We ran DFT (r2SCAN) on tetragonal Na3TaSe4 (I-42m) and found that its unit-cell parameter a is 6.458 angstrom, its c-axis length is 12.31 angstrom, its D_calc is 3.660 g/cm3, its mean NN distance is 2.583 angstrom, its shortest Na–X distance (X in the first shell) is 2.868 angstrom and its distance from sodium to the furthest atom in its first coordination sphere is 2.936 angstrom.

We ran SCAN on tetragonal FePtNi (I4mm) and found that its magnetization M is 1.39 Bohr magnetons per atom.

We ran DFT (LDA) on monoclinic PbZn3Se2Te2 (Cm) and found that its ΔH_f is -0.29 eV/atom.

When trigonal In3N2P (P3m1) is calculated with DFT (PBEsol), the average volume per atom is 18.4 Å³ per atom.

We ran DFT (LDA) on trigonal NiCu2 (P-3m1) (under uniaxial strain of +2.25% in the [11-20] direction) and found that its average volume per atom is 10.7 Å³ per atom.

We ran DFT (PBEsol) on orthorhombic HfZr2NbN4 (Pmm2) and found that its ΔH_f is -1.71 eV/atom.

When rhombohedral ordered PbGeS0.5Te1.5 (R3m) is calculated with r2SCAN+rVV10, the calculated band-gap energy is 0.84 eV.

When tetragonal Ti3ReNi2 (P4/mmm) is calculated with DFT (PBEsol), the calculated band-gap energy is 0.00 eV.